Computed values

compound & symmetry & system & functional & remark & result \\
\hline
hydroxylated α-Al2O3(0001), with 15.3 bridging OH per nm² & - & band of the Al-O stretch of OH bonded to two Al (3 modes per cell) at the reacting site after the step O-SiMe3* + Al2Me6 → O-Al2Me5* + SiMe4 (earlier: SiMe3(NMe2) binds at O-H and loses NMe2 as HNMe2), 1.4 nm² cell & DFT-PBEsol & not checked against measurements; the product may have lower forms; less sure, as it couples to atoms that were held & infrared intensity I$_{⊥}$ (per cell, field perpendicular to the surface plane) 50 km/mol \\
amorphous In-Ga oxide (In:Ga = 1:2) & - & Ga atom (neighbours O at 1.87, 1.87, 1.87 and 1.99 Å; H at 1.78 Å; nearest metal In at 3.00 Å; 1.78 Å from the defect) at interstitial H (charge -1; as H on metal; nearest metals Ga at 1.8 Å, In at 2.0 Å, In at 2.7 Å, Ga at 3.2 Å and In at 3.4 Å) & HSE06 ΔSCF on r²SCAN geometries & not checked against measurements; a learned potential made the glass; usually not the lowest form at this charge; without the cell's charged background, about 0.2 eV higher per unit of positive charge & Ga 2p core-level shift (CLS) from the mean Ga binding energy in the pristine film -0.13 eV \\
a-InGaZnO (In:Ga:Zn = 1:3:6) & - & O atom (bonded to 1 In, 1 Ga and 1 Zn; 3.48 Å from the defect) at an O vacancy (charge 0; the missing O was bonded to 1 In, 1 Ga and 2 Zn; nearest metals Zn at 1.6 Å, Zn at 1.7 Å, In at 2.2 Å, Ga at 2.4 Å and Zn at 2.8 Å) & DFT-r2SCAN & such values missed their lab check; a learned potential made the glass & ¹⁷O C_Q 3.28 MHz; η (EFG) 0.04 \\
BCl$_{3}$ on GaN(0001) carrying Cl at a 3:4 ratio to the top Ga atoms & - & molecular adsorption, coverage 0.95 nm⁻² & ωB97M-V//r²SCAN+rVV10 & not checked against measurements; distant slab atoms move, so it may depend on the cell's size; the slab has an unscreened polarization field & binding energy to the surface (negative if bound) -0.36 eV \\
boron in-diffusion at Ru(10$\bar{1}$1) & - & B coverage 1.5 atoms/nm², from the most stable surface site to the most stable subsurface site up to 2.15 Å deep & rev-vdW-DF2 + harmonic transition-state theory & not checked against measurements & rate constant at 200 °C expressed as log₁₀(k/s⁻¹) -6.6; rate constant at 300 °C expressed as log₁₀(k/s⁻¹) -3.1; rate constant at 400 °C expressed as log₁₀(k/s⁻¹) -0.7 \\
amorphous Ti$_{47}$N$_{33}$O$_{20}$ with one Ti atom replaced by Au & - & site-averaged & PBEsol on r²SCAN geometries & not checked against measurements; a learned potential made the glass & E$_{sub}$ (vs. bulk Au and bulk Ti) 4.84 eV \\
polar orthorhombic Hf$_{0.5}$Zr$_{0.5}$O$_{2}$ (space group Pca2_1) with 6.25% of the cations replaced by Al and 6.25% by Ta & - & (001) layer under equibiaxial strain of -2%, one Hf$_{14}$Zr$_{14}$Al$_{2}$Ta$_{2}$O$_{64}$ special quasi-random cell, domain-wall-free polarization reversal through the tetragonal phase & r²SCAN+rVV10 & this method missed its lab check; the tetragonal structure is distorted; real films switch at far lower fields & intrinsic E$_{c}$ from the steepest slope of the path (forward) 15.2 MV/cm; E$_{c}$ (intrinsic, max. path slope, backward) 18.0 MV/cm \\
amorphous In-Ga-Zn oxide (In:Ga:Zn = 1:2:1) & - & Zn atom (bonded to 4 O; 3.03 Å from the defect) at interstitial H (charge +1; as a hydroxyl; nearest metals Ga at 2.5 Å, In at 2.7 Å, In at 3.0 Å, Zn at 3.0 Å and Ga at 3.1 Å) & DFT-r2SCAN & not checked against measurements; a learned potential made the glass; without the cell's charged background, about 0.2 eV higher per unit of positive charge; with the core hole its sign may differ & initial-state ΔBE(Zn 1s) vs. the Zn mean in the defect-free film -0.03 eV; initial-state ΔBE(Zn 1s) vs. the same atom without the defect 0.06 eV \\
silicon (111) surface, initially bare with a (2×2) adatom and rest-atom structure, with 3.9 × 10¹⁴ Br atoms/cm² adsorbed & - & reaction Br(g) → Br(surface), surface unit cell of 1.53 nm² & rev-vdW-DF2//r²SCAN+rVV10 & r2SCAN+rVV10 missed its lab check on metals & mean reaction energy between zero coverage and this coverage -3.45 eV \\
the reaction Al(CH3)2Cl* → Al(CH3)2* + Cl* on Al-terminated θ-CuAl2(001) precovered with 2.2 hfac per nm² & - & 1.83 nm² cell, hfac: hexafluoroacetylacetonate & RPBE//rev-vdW-DF2 & the layer rearranges into a lower form than its reference; the layer has a lower arrangement that the search missed; the surface itself rearranges; counts from the reactant's rearranged layer; the top may be too high, as its layer is in a higher form than the reactant's; the search may have missed a lower arrangement of the layer; the reactant is unbound in this method, so this means little & activation energy (E$_{a}$) relative to the adsorbed reactant state 0.81 eV \\
hydrogen interstitial close to the amorphous Al$_{2}$O$_{3}$/amorphous SiO$_{2}$ interface & - & site in a-SiO$_{2}$ at 3.6 Å from interface no. 1, bound to 1 O in the +1 state and to 1 Si in the -1 state & TASK & one site in one model; its depth differs with its charge; the same calculation in HSE06 missed its lab check & thermodynamic charge-state transition energy (+1/-1) measured from the valence band top of amorphous Al$_{2}$O$_{3}$ 3.28 eV \\
the gas-phase ion-pair formation e⁻ + MgPhCl → MgCl⁻ + Ph⁺ + e⁻ & - & - & B2GP-PLYP-D3(BJ)//ωB97X-D3(BJ) & not checked against measurements & 0 K thermochemical limit for the reaction 9.79 eV \\
Sn–O bond cleavage in Sn(OH)$_{3}$-OSn(OH)$_{3}$ (a cluster model of SnO$_{2}$) by F⁻ in aqueous solution & - & 3 additional explicit waters, etchant concentration 1 mol/L, via initial coordination of the entering group to the metal & LC-ωPBE-D3(BJ)/SMD//B3LYP-D4 & this method missed its lab check; the metal has fewer neighbors than in many solids, so may react far more easily than its film; the metal may hold too few waters; ωB97M-V's barriers on metals are below measured ones; forms with a further bridge, which can be much lower, were left out & Gibbs energy of activation at 25 °C taken as the largest increase from the reactants or any preceding minimum 47.4 kJ mol⁻¹; log₁₀(k$_{TST}$/s⁻¹) per bond (25 °C, [etchant] = 1 M) 4.5 \\
regular Si-O bond near the interface of SiO$_{2}$ on Si$_{0.75}$Ge$_{0.25}$(001) strained to Si & - & 0.6 Å into the Si0.75Ge0.25 from interface 1, total charge 0, reaction: Si-O + NH3 → Si-NH2 + H-O & DFT-r2SCAN & one path at one site in one model; the bonds that change differ from those named; not checked against measurements & forward energy barrier 1.85 eV; reverse energy barrier 0.24 eV; reaction energy (negative = exothermic) 1.60 eV \\
IGZO (InGaZnO$_{4}$) & P2/m, monoclinic & substitutional vanadium on the Ga site, Ga and Zn ordered in rows, charge 0, spin 1, about Cs symmetry, nucleus: O with 1 Ga at 1.88 Å, 1 V at 1.93 Å and 1 Zn at 2.00 Å, 1.93 Å from the atom with the most spin, mean of 2 alike & DD-PBE0 on HSE06 geometries & - & isotropic ¹⁷O HFCC 3.05 MHz; ¹⁷O dipolar hyperfine coupling T (A∥ = a$_{iso}$ + 2T) -2.27 MHz; oxygen-17 quadrupole coupling constant (QCC) 4.60 MHz; spin density integrated over the atom's Voronoi cell 0.025 electrons \\
bare TiN(100) & - & ordered monolayer of the phosphonic acid C11H25O4P (R-PO(OH)2 → RPO3H* + ½ H2, R = 11-hydroxyundecyl), 3.2 molecules per nm², 2 per cell & rev-vdW-DF2 & - & tail gauche bond count 0 per cell; average number of bonds between adsorbate and surface, N$_{b}$ 2 per molecule; average adsorbate–substrate bond length d(O–Ti) 2.09 angstrom \\